Simulation summary

NaMgLa2 (Pmm2)
functional: LDA
enthalpy of formation: 0.1 eV per atom

Cs2KRbAgAuP2 (P1, triclinic)
functional: r2SCAN
enthalpy of formation: -0.5 eV per atom

ScPt2Ni (P4/mmm, tetragonal)
functional: SevenNet-l3i5 (machine-learned potential)
enthalpy of formation: -0.9 eV per atom

Na2MgCl4 (Cmmm)
functional: LDA
enthalpy of formation: -2.2 eV per atom

ZrTa2CN2 (I4mm)
functional: r2SCAN+SOC
remark: doubtful: it includes the strain energy of another functional's geometry
enthalpy of formation: -1.2 eV per atom

YOI (Pmmn)
functional: rVV10
enthalpy of formation: -3.0 eV per atom

Ba3LaO4 (I4/mmm, tetragonal)
functional: HSE06
remark: doubtful: it includes the strain energy of another functional's geometry
enthalpy of formation: -2.6 eV per atom

CaSn2Te3 (P-3m1)
functional: PBEsol
enthalpy of formation: -0.7 eV per atom